DFT results

S vacancy near the interface of amorphous HfO<sub>2</sub> on monolayer WS<sub>2</sub>, 1L-WS<sub>2</sub> side of interface 1, defect-interface separation 1.5 Å
functional: TASK
remark: one site in one model; one charge is only metastable; the same calculation in HSE06 missed its lab check
transition level above valence band of monolayer WS2 (-1/-2): 2.14 eV